Calculated properties

Crystal  Symmetry  Case  Theory  Remark  Result  experimental value
triclinic GaAl4PAs4  P1  -  DD-r2SCANH  -  computed width of the largest electronic gap close to EF 2.311 eV; computed occupied-unoccupied gap 2.311 eV  -
tetragonal hafnium tin oxide (HfSnO4)  I41/amd  -  rSCAN  doubtful  orientationally averaged effective hole mass (harmonic average) 1.653 m₀  -
tetragonal lead cadmium sulfide (Pb4CdS5)  I4/m  (001) surface, 5.9-Å-thick slab  DFT-PBEsol  -  computed direct gap Eg,dir 1.641 eV  -
orthorhombic Au-In compound Au2In (100)  Cmc21  8.8-Å-thick slab  DFT-HSE06  doubtful: the cells may differ in a second way, such as a distortion that only some of them made, so their differences needn't come from the stated change  average DOS within approximately ±0.2 eV of the Fermi level 0.341 states/eV per atom  -
trigonal Ti2MoC2Si  P3m1  -  DFT (LDA)  -  average DOS within approximately ±0.4 eV of the Fermi level 0.414 states/eV per atom  -
ZrCoZnIn  F-43m  neutral In-on-Zn antisite, 32-atom cell, from the pure elements  DFT-HSE06  doubtful: it includes the strain energy of another functional's geometry  defect formation enthalpy ΔHf 1.07 eV  -
CrPt7  Fm-3m  Fe substituting for Pt (next to 12 Pt), 14.3% Fe  DFT-PBEsol  -  average DOS within approximately ±0.4 eV of the Fermi level 1.039 states/eV per atom; spin polarisation near the Fermi level 9.14 %; total magnetization of the cell 7.145 μ_B; maximum atom-resolved spin moment 3.328 μ_B  -
zinc blende BeTe  -  -  DFT-r2SCAN  -  unit-cell edge length a 5.658 Å  a = 5.626 Å (sphalerite, 298 K)
monoclinic mercury molybdenum oxide (Hg2Mo2O7)  P2/c  Cd(Hg), 1 of 8 replaced  r2SCANh  -  computed width of the largest electronic gap close to EF 2.784 eV; computed occupied-unoccupied gap 2.784 eV  -
Ca2AgAuAs2  P-6m2  (11-20) surface, 4.4 Å film  DFT-HSE06  -  computed bandgap 1.08 eV  -
Ba2GeAs2  P21/c  S substituting for As (site 2 of 2), 1 in 16  DFT-r2SCAN  -  unit-cell edge length a 8.772 Å; b-axis length 9.754 Å; lattice parameter c 7.718 Å; mean shortest interatomic distance from the doping site 2.392 Å; volumetric strain based on volume per atom -0.466 %  -
orthorhombic strontium molybdenum oxide (SrMoO4)  Cmcm  (100) surface, 11.4-Å-thick slab  DFT-PBEsol  -  E_surf 0.24 J m-2  -